crystal & system & functional & remark & result \\
\hline
hydroxylated (-111) surface of monoclinic HfO2 with 2.3 terminal and 2.3 bridging OH groups per nm² & surface O atom (bonded to Hf, and to Al of the adsorbate; 0.1 Å above the adsorbate-free surface's top heavy atom) beside the adsorbed product of the step O-H* + O-AlMe(OiPr)* → (O)2Al(OiPr)* + CH4 (earlier: AlMe2(OiPr) monomer binds at O-H and loses Me as CH4), adsorbed at a surface density of 0.76 × 10¹⁴ per cm² & HSE06 ΔSCF on r²SCAN+rVV10 geometries & its lab check passed, but had no case like this; the product may have lower forms & E_B(O 1s) (adsorbate-free surface E_vac = 0, calibrated to one experimental line) 534.55 eV; binding energy offset of the oxygen 1s photoemission peak from the substrate's own peak -0.65 eV \\
silanol-terminated SiO2 (α-cristobalite, (101) face) with 4.9 single ≡Si–OH sites per nm² & O atom (in a molecule with no bond to the surface; bonded to C and P; one of 3 alike) of intact adsorbed PO(OMe)3, adsorbed at a surface density of 0.61 × 10¹⁴ per cm² & HSE06 ΔSCF on r²SCAN+rVV10 geometries & its lab check passed, but had no case like this & E_B(O 1s) (adsorbate-free surface E_vac = 0, calibrated to one experimental line) 539.34 eV; binding energy offset of the oxygen 1s photoemission peak from the substrate's own peak 1.39 eV \\
amorphous Al2O3 bearing 7.2 OH groups per square nanometer & surface O atom (bonded to H and Al, and to Ta of the adsorbate; level with the adsorbate-free surface's top heavy atom) beside intact adsorbed Ta(NtBu)(NEt2)3, adsorbed at a surface density of 0.45 × 10¹⁴ per cm² & r²SCAN ΔSCF on r²SCAN+rVV10 geometries & its lab check passed, but had no case like this; one small patch, and a learned potential made the glass; the surface is metastable, as it has a lower form; at best metastable, as a reacted form is lower & E_B(O 1s) (adsorbate-free surface E_vac = 0, calibrated to one experimental line) 536.65 eV; binding energy offset of the oxygen 1s photoemission peak from the substrate's own peak 0.62 eV; O 1s initial-state shift vs. the substrate line 0.30 eV; O 1s core-level shift from the substrate line (final-state part only) 0.32 eV \\